First-principles data

Task: estimate the DFT-r2SCAN result for Al2BLaOs2 in P4/mmm, No. 123.
Answer: field gradient Vzz (La) -14.3 ×10²¹ V/m², field gradient's asymmetry (La) 0.00, quadrupole coupling size (La) 71.3 MHz, highest NQR line (La) 15.3 MHz, field gradient Vzz (Al) -0.49 ×10²¹ V/m² and field gradient's asymmetry (Al) 0.00

Task: estimate the DFT-r2SCAN result for Au14InSb in Amm2, No. 38.
Answer: states at the Fermi level per eV per atom of its element (Au 5d) 0.084, states at the Fermi level per eV per atom of its element (In 5s) 0.14, states at the Fermi level per eV per atom of its element (In 5p) 0.35, states at the Fermi level per eV per atom of its element (Sb 5s) 0.077 and states at the Fermi level per eV per atom of its element (Sb 5p) 0.52

Q: What does r2SCAN+rVV10 give for Ba2Bi4PdPt3 in P-4m2, No. 115?
A: The absorption of a small sphere in water (400 to 700 nm) is 21 μm²/μm³ and the absorption of a small sphere in water (700 to 1350 nm) is 7.9 μm²/μm³.

Task: estimate the DFT-r2SCAN result for Au2CuNi in Cmmm, No. 65.
Answer: sizes of spin moments (with spin-orbit coupling, Ni) 0.49 μB

Task: estimate the DFT-r2SCAN result for CuTiS3 in Pnma.
Answer: resistivity times mean free path along worst axis 65.8 ×10⁻¹⁶ Ω m²

Task: estimate the DFT-r2SCAN result for LaAu3Ga4 in P4/mmm.
Answer: interband ε2 (0.5 eV) 74, interband ε2 (0.75 eV) 43, interband ε2 (1 eV) 28, interband ε2 (1.25 eV) 25, interband ε2 (1.5 eV) 18 and interband ε2 (2 eV) 20

Task: estimate the DFT-r2SCAN result for In6PtY in P4/mmm, No. 123.
Answer: states at Fermi level with spin-orbit coupling 0.21 per eV per atom

Q: What does DFT-r2SCAN give for AlCaNi3Zn in P2/m, No. 10?
A: The colour CIELAB (L*) is 81, the colour CIELAB (a*) is -1, the colour CIELAB (b*) is 4 and the colour CIELAB (C*) is 4.

Task: estimate the DFT-r2SCAN result for AlLaNiZn2 in Imm2, No. 44.
Answer: electrons per atom (filled shells, La 5d) 2.5, band centre from the Fermi level (filled shells, La 5d) -2.20 eV, electrons per atom (filled shells, La 4f) 0.2, band centre from the Fermi level (filled shells, La 4f) -1.43 eV, electrons per atom (filled shells, Ni 3d) 8.9 and band centre from the Fermi level (filled shells, Ni 3d) -1.76 eV

Task: estimate the DFT-r2SCAN result for Sc2MgO in R-3m.
Answer: reflectance (450 nm) 52 %, reflectance (550 nm) 51 %, reflectance (633 nm) 52 % and reflectance (650 nm) 52 %

Q: What does r2SCAN+rVV10 give for C7H6BFO2 in P-1, No. 2?
A: The electron density of states mass is 4.0 m_e, the effective density of conduction states at 300 K is 2e+20 per cm³, the distance to the next conduction band is 0.03 eV, the hole mass is 3.2 m_e, the hole density of states mass is 3.8 m_e and the effective density of valence states at 300 K is 1.8e+20 per cm³.

Q: What does DFT-HSE06 give for C12H15N5O8 in P-1, No. 2?
A: The theoretical band gap is 3.91 eV.

Task: estimate the r2SCAN+U result for Ca7Mn6O24SrTi2 in Amm2, No. 38.
Answer: hole mass (along b) 1.1 m_e and hole mass (along c) 1.3 m_e

Task: estimate the DFT-r2SCAN result for Al2Fe5 in R-3m, No. 166.
Answer: unscreened plasma energy of free electrons 5.97 eV, least unscreened plasma energy over polarisations 5.65 eV, plasmonic quality −ε1/ε2 at 633 nm 0.22, sunlight absorbed by an opaque piece 38 %, daylight through a 10 nm film 28 % and mean interband ε2 from 800 to 2500 nm 22

Task: estimate the DFT-r2SCAN result for the 193Ir Mössbauer spectrum of ZrIr6Si4 in P-6m2.
Answer: mean isomer shift against Ir metal -0.52 mm/s

Q: What does DFT-r2SCAN give for Ga8Zn in I4/mmm, No. 139?
A: The energy of formation is 0.13 eV per atom.